DFT results

| Compound | Case | Theory | Remark | Molecular adsorption energy, E(surface + molecule) − E(surface) − E(molecule) [eV] |
|---|---|---|---|---|
| amorphous SiO2 with 4.1 OH per 100 Å² of surface | dicarbonyl(cyclopentadienyl)cobalt adsorbed on a full inhibitor layer of acetic acid (bound by AcOH + OH* → C2H3O2* + H2O; 3.4 per nm²), 1.45 nm² cell | optB88-vdW//r²SCAN+rVV10 | not checked against measurements; one patch of a glass that a learned potential made; the slab has a lower form | -0.82 |
| Ru(0001), with a full layer of H in fcc hollows | tetrakis(ethylmethylamido)hafnium adsorbed, 1.01 nm² cell | r²SCAN+rVV10 | not checked against measurements; crowded by its periodic images | -1.25 |